DFT results

According to PBEsol ΔSCF on HSE06 geometries, an N atom (bonded to 4 Ga at 1.94 to 1.96 Å; 3.2 Å from the defect's centre; 6.1 Å into the GaN from the interface at the N face (000-1) of GaN) at an N vacancy (charge 0; spin moment 1 μB; 6.2 Å into the GaN from the interface at the N face (000-1) of GaN) in a stack of Al<sub>0.25</sub>Ga<sub>0.75</sub>N grown pseudomorphically on GaN(0001) (remark: atoms' shifts narrowly missed their lab check; one small model of the interface; the alloy is an ordered stand-in) has an initial-state (IS) core-level shift ΔE<sub>IS</sub> of N 1s, with the mean binding energy inside the defect-free GaN taken as zero of 0.03 eV and a N 1s CLS, final-state term (zero at the mean line inside defect-free GaN) of -0.16 eV.
According to r2SCAN ΔSCF on r2SCAN+rVV10 geometries, an N atom (in C8H24N4Ta; bonded to 2 C and Ta; N-C 1.45 Å, N-Ta 1.95 Å) of the adsorbed product of the step Ge-H* + Ta(NMe2)5 → Ge-Ta(NMe2)4* + HNMe2 on germanium (100) surface in the 2×1 reconstruction with one hydrogen atom bonded to each dimer atom (coverage 0.78 per nm²) (remark: not checked against measurements; the product may have lower forms) has an initial-state part of the N 1s shift relative to N bonded to 2 C and Ta in gaseous Ta(NMe2)5, a mean over 5 such atoms of 2.18 eV.
According to r2SCAN ΔSCF on r2SCAN+rVV10 geometries, an N atom (bonded to 2 C and Si, and to Ti of the surface) of intact adsorbed SiH3(NMe2) on pristine TiN (100) facet (coverage 0.86 per nm²) (remark: its lab check passed, but had no case like this) has an initial-state N 1s chemical shift referenced to the substrate signal of 1.23 eV.
According to r2SCAN ΔSCF on r2SCAN+rVV10 geometries, an N atom (bonded to 2 C and Hf) of intact adsorbed Hf(NEt2)4 on clean Mo(110) (coverage 0.65 per nm²) (remark: not checked against measurements) has an initial-state part of the N 1s shift (relative to N bonded to 2 C and Hf in gaseous Hf(NEt2)4, after adding the adsorbate-free surface's work function) of 1.61 eV.
At the r2SCAN ΔSCF on r2SCAN+rVV10 geometries level, an N atom (bonded to N, and to Hf of the surface) of intact adsorbed N2 on fluorinated monoclinic HfO2(001), with 7.6 bridging F per nm² (coverage 0.95 per nm²) (remark: not checked against measurements; one of several forms of this termination; the surface is metastable, as it has a lower form) shows a N 1s BE shift due to initial-state effects (reference: N attached to one N in an isolated N<sub>2</sub> molecule) of 1.47 eV.
According to PBEsol ΔSCF on HSE06 geometries, an N atom (bonded to 2 Si at 1.73 Å and 1 Ga at 1.94 Å; 2.6 Å from the defect's centre; 1.2 Å into the amorphous Si3N4 from the interface at the Ga face (0001) of GaN) at an N vacancy (charge 0; spin moment 1 μB; 3.4 Å into the amorphous Si3N4 from the interface at the Ga face (0001) of GaN) in a stack of GaN/Si<sub>3</sub>N<sub>4</sub> heterostructure formed on the polar surfaces of GaN (remark: atoms' shifts narrowly missed their lab check; one small model of the interface; includes this model's interface dipole) has an initial-state (IS) core-level shift ΔE<sub>IS</sub> of N 1s, with the mean binding energy inside the defect-free GaN taken as zero of -0.80 eV and a N 1s CLS, final-state term (zero at the mean line inside defect-free GaN) of 0.42 eV.